Within revM11, half-Heusler SnPdHf (-2.4% (111) biaxial strain) is found to have a calculated VBM–CBM gap of 4.1 eV.